Calculated properties

Calculations on AlCo4Mn3 in Cmcm, #63 with r²SCAN yield a density of 7.789 g/cm³, a mean distance to the nearest neighbour of 2.447 Å, a lattice constant a of 5.676 Å, a lattice constant b of 11.34 Å and a lattice constant c of 5.665 Å.
Calculations on Mn3NiSi4 in R3, #146 with GGA-PBEsol yield a density of 6.299 g/cm³, a mean distance to the nearest neighbour of 2.274 Å, a lattice constant a of 6.291 Å, a lattice constant c of 7.748 Å and a mean distance from the Mn site to its 13 nearest neighbours of 2.549 Å.